Simulation summary

ordered Hf0.75Ti0.25Si (space group Pm, monoclinic)
functional: r2SCAN meta-GGA
remark: metallic, and in good metals electrons carry most of the heat
Pugh ratio (K/G): 1.54
longitudinal acoustic velocity: 5.78 km s⁻¹
sound velocity v_T (shear mode): 3.41 km s⁻¹
mean acoustic wave velocity: 3.78 km s⁻¹
Debye temperature T_D: 443 K
minimum lattice contribution to the thermal conductivity: 1.1 W m⁻¹ K⁻¹

MoO2 (space group Fm-3m, cubic)
functional: r2SCAN+U
Pugh ratio (K/G): 1.62
longitudinal acoustic velocity: 8.64 km s⁻¹
sound velocity v_T (shear mode): 5.03 km s⁻¹
mean acoustic wave velocity: 5.58 km s⁻¹
Debye temperature T_D: 770 K
minimum lattice contribution to the thermal conductivity: 2.2 W m⁻¹ K⁻¹

Pd2SnBi (space group Pmmn)
functional: r2SCAN meta-GGA
remark: metallic, and in good metals electrons carry most of the heat
Pugh ratio (K/G): 4.22
longitudinal acoustic velocity: 3.65 km s⁻¹
sound velocity v_T (shear mode): 1.55 km s⁻¹
mean acoustic wave velocity: 1.75 km s⁻¹
Debye temperature T_D: 188 K
minimum lattice contribution to the thermal conductivity: 0.49 W m⁻¹ K⁻¹

NiCuF4 (space group Pc, monoclinic)
functional: r2SCAN+U
Pugh ratio (K/G): 2.96
longitudinal acoustic velocity: 5.45 km s⁻¹
sound velocity v_T (shear mode): 2.63 km s⁻¹
mean acoustic wave velocity: 2.96 km s⁻¹
Debye temperature T_D: 395 K
minimum lattice contribution to the thermal conductivity: 1.2 W m⁻¹ K⁻¹